With r2SCAN meta-GGA, we obtain for a nearest-neighbor B$_\text{Ga}$–Sc$_\text{Ga}$ pair in GaN (charge +1, Cs symmetry, local vibrational mode: the highest of 8, mainly a stretch of N-B) a share of the mode's kinetic energy (on the defect's B) of 0.66, a share of the mode's kinetic energy (on an N 1.49 Å from the defect's B) of 0.27, a share of the mode's kinetic energy (on an N 1.53 Å from the defect's B, the higher in share of 2 such) of 0.02, a share of the mode's kinetic energy (on an N 1.53 Å from the defect's B, the lower in share of 2 such) of 0.02 and an angle of the motion from the c axis (for the defect's B) of 14 degrees.

With r2SCAN meta-GGA, we obtain for a nearest-neighbor Cd$_\text{In}$–Si$_\text{In}$ pair in InP (charge 0, Cs symmetry, local vibrational mode: the 7th highest of 8 found about its light atoms, in a phonon gap) (remark: further local modes may be missing) a share of the mode's kinetic energy (on the defect's Si) of 0.27, a share of the mode's kinetic energy (on a P 2.32 Å from the defect's Si, the higher in share of 2 such) of 0.20, a share of the mode's kinetic energy (on a P 2.32 Å from the defect's Si, the lower in share of 2 such) of 0.16, a share of the mode's kinetic energy (on a nearby In) of 0.06, a share of the mode's kinetic energy (on a P 2.31 Å from the defect's Si) of 0.04 and a share of the mode's kinetic energy (on a P 2.28 Å from the defect's Si) of 0.03.

Calculations on B on Si's site next to C on Si's site in 3C-SiC (F-43m) (3C polytype, charge 0, Cs symmetry, local vibrational mode: the 3rd highest of 6, mostly of atoms other than the defect's C and B, in a phonon gap) with r2SCAN meta-GGA yield a share of the mode's kinetic energy (on a C 1.65 Å from the defect's B, the highest in share of 3 such) of 0.30, a share of the mode's kinetic energy (on a C 1.65 Å from the defect's B, the 2nd highest in share of 3 such) of 0.16, a share of the mode's kinetic energy (on a C 1.68 Å from the defect's C, the higher in share of 2 such) of 0.07, a share of the mode's kinetic energy (on a C 1.68 Å from the defect's C, the lower in share of 2 such) of 0.05, a share of the mode's kinetic energy (on a nearby C) of 0.05 and a share of the mode's kinetic energy (on the defect's B) of 0.04.